DFT results

CuLi2Sb (F-43m) was studied in r²SCAN, where its density equals 5.29 g/cm³, its energy above competing phases equals 33 meV/atom and its cohesive energy equals 2.87 eV/atom.